Calculated properties

Crystal; Space group; Case; Theory; Remark; Result
ordered Hf0.5Zr0.5O2; #7; Si atom occupying a Hf lattice site, total spin moment of 1 μB in the +1 charge state and 0 μB in the 0 charge state; r2SCAN; "it has rearranged away from the named sites; such energies were too low in their lab check"; vertical photoluminescence energy for electron capture at charge +1 2.69 eV
CdSe; F-43m; in tension along [100], other stresses relaxed; r2SCAN; past the first instability in r2SCAN; "stiffness of the softest long-wavelength acoustic mode at a tensile strain of 27.5% -0.5 GPa; stiffness of the softest long-wavelength acoustic mode at a tensile strain of 30% -0.9 GPa; stiffness of the softest long-wavelength acoustic mode at a tensile strain of 32.5% -1.2 GPa; stiffness of the softest long-wavelength acoustic mode at a tensile strain of 35% -1.4 GPa; stiffness of the softest long-wavelength acoustic mode at a tensile strain of 37.5% -3.2 GPa; stiffness of the softest long-wavelength acoustic mode at a tensile strain of 42.5% -9.8 GPa"